Computed values

Ti2SnO6 (space group C2), +1% biaxial strain in the (001) plane
functional: r2SCAN
calculated lowest direct band-gap energy E_dir: 4.175 eV

TiZrSb2Br2, freestanding sheet, cell parameters taken from ZrTiAs2Br2
functional: PBE
E_vac − E_F: 4.68 eV

Li3CsS2 (space group P-3m1), ε_biax = +1% in the (0001) plane
functional: r2SCAN+SOC
calculated band-gap energy: 3.03 eV

Nb2Ca4O9 (space group P-3m1)
functional: r2SCAN
density ρ: 3.844 g/cc
avg. NN distance r_NN: 2.078 angstrom
unit-cell parameter a: 5.660 angstrom
unit-cell parameter c: 7.633 angstrom
mean first-shell distance ⟨R⟩ for the Ca site: 2.668 angstrom

Cd2STe (space group P3m1), ε_biax = +1% in the (0001) plane
functional: PBEsol
volume: 29.5 Å³/atom

GaSb, ε_biax = +3% in the (001) plane, all other strains zero
functional: PBEsol
strain energy per atom: 16.46 meV per atom
average in-plane normal stress (+ tensile, − compressive): 3.035 GPa

TiPbLi2O4 (space group I-4m2), 2 GPa
functional: PBE
ΔV/V_0: -1.746 %

TiZrMoS6, freestanding sheet
functional: r2SCAN
remark: doubtful: it includes the strain energy of another functional's geometry
heat of formation: -1.26 eV/atom

WSiC2 (space group I-42d)
functional: PBEsol
density of states N(E) averaged over approximately E_F ± 0.2 eV: 0.625 states/eV per atom

Si3C2Ge (space group P6_3mc)
functional: PBE
heat of formation: 0.23 eV/atom

GeHf2C2Sn (space group Imm2)
functional: WC
density of states N(E) averaged over approximately E_F ± 0.2 eV: 0.254 states/eV per atom

In2SbBr (space group P-6m2), 1 GPa
functional: PBE+D3(BJ)
volume: 28.8 Å³/atom

Zn2SSe (space group P6_3mc), ε_biax = +3% in the (0001) plane
functional: Stillinger-Weber (force field)
volume: 22.2 Å³/atom

In6N3P2As (space group P3m1)
functional: MACE-MPA-0 (machine-learned potential)
bulk modulus B: 75 GPa

Zn2HgCdS4 (space group P3m1), ε_biax = +1% in the (10-10) plane
functional: PBEsol
volume: 22.2 Å³/atom

gamma-Si3N4 (space group Fd-3m)
functional: PBE
remark: doubtful: it includes the strain energy of another functional's geometry
E − E(P63/m): 135.3 meV per atom

OsMgO3 (space group R-3)
functional: PBEsol
remark: doubtful
volume: 10.2 Å³/atom

AlSc4N5 (space group I4/m)
functional: PBEsol
heat of formation: -1.87 eV/atom

MoNb2ZrN4 (space group P3m1)
functional: PET-OMat-S (machine-learned potential)
arithmetic mean of the Voigt and Reuss shear moduli: 150.8 GPa
VRH-averaged elastic modulus E: 383.5 GPa
c11: 422.2 GPa
c12: 160.2 GPa
c13: 205.8 GPa
c33: 568.4 GPa

h-BN (space group P6_3/mmc), ε_[1-100] = +0.8%, uniaxial
functional: HSE06@PBE
calculated band-gap energy: 4.74 eV
measured: unstrained BN (hexagonal, P63/mmc): band gap 5.97 eV (bulk)

GeS, sheet
functional: WC
remark: doubtful
directionally averaged hole effective mass (harmonic mean): 0.366 mₑ

Si2CGe (space group P3m1), 8 GPa
functional: WC
calculated band-gap energy: 0.00 eV

ZnCoO2 (space group Cm), ε_biax = -1.5% in the (001) plane
functional: PET-OMat-S (machine-learned potential)
strain energy per atom: 3.969 meV per atom
average in-plane normal stress (+ tensile, − compressive): -3.446 GPa

ZnCdMgO3 (space group Cm)
functional: PBEsol
shortest Mg–neighbor distance in the first coordination shell: 1.964 angstrom
distance from Mg to its farthest first-shell neighbor: 1.976 angstrom